- alpha-Ge, substitutional Pt (PtGe), at the measured lattice, charge -1, spin 1/2, about Cs symmetry, nucleus: Ge with 1 Pt at 2.37 Å and 3 Ge at 2.40 to 2.49 Å, 2.37 Å from the atom with the most spin: r²SCAN on HSE06 geometries (remark: sensitive to the k-mesh; rough, as it's sensitive to the k-mesh; the isotropic part lacks core polarization) isotropic ⁷³Ge hyperfine coupling a 7.87 MHz, axial ⁷³Ge hyperfine coupling b (A∥ = a + 2b) 0.48 MHz
- rutile GeO2 (space group P42/mnm, #136), Tc at the Ge position (TcGe), charge +1, spin 1, about C2h symmetry, nucleus: Ge with 6 O at 1.87 to 1.95 Å, 3.48 Å from the atom with the most spin, mean of 2 alike: r²SCAN on HSE06 geometries (remark: the ground state is unsure; the isotropic part lacks core polarization) isotropic ⁷³Ge hyperfine coupling a -3.15 MHz, axial ⁷³Ge hyperfine coupling b (A∥ = a + 2b) -0.21 MHz
- zinc blende SiGe, Mn interstitial (Mn_i), an ordered alloy, charge +2, spin 5/2, about Td symmetry, nucleus: Ge with 4 Si at 2.40 Å, 4.91 Å from the atom with the most spin, mean of 4 alike: DD-PBE0 on HSE06 geometries (remark: the isotropic part lacks core polarization) isotropic ⁷³Ge hyperfine coupling a -0.55 MHz, axial ⁷³Ge hyperfine coupling b (A∥ = a + 2b) -0.34 MHz
- monoclinic ZrO2 (space group P21/c), Ge on Zr's site next to Mg on Zr's site, charge -1, spin 1/2, about C1 symmetry, nucleus: Ge with 6 O at 1.85 to 2.04 Å, part of the defect, 1.85 Å from the atom with the most spin: r²SCAN on HSE06 geometries (remark: this charge is never the stable one; the isotropic part lacks core polarization) isotropic ⁷³Ge hyperfine coupling a 8.66 MHz, axial ⁷³Ge hyperfine coupling b (A∥ = a + 2b) 0.26 MHz
- cubic Y2O3, O–Ge defect pair (O_i–Ge_Y), charge 0, spin 1/2, on the Y site with 6 O at a mean 2.28 Å, about C1 symmetry, nucleus: Ge with 4 O at 1.75 to 1.81 Å, part of the defect, 3.83 Å from the atom with the most spin: r²SCAN on HSE06 geometries (remark: this charge is never the stable one; the isotropic part lacks core polarization) isotropic ⁷³Ge hyperfine coupling a -16.6 MHz, axial ⁷³Ge hyperfine coupling b (A∥ = a + 2b) -1.33 MHz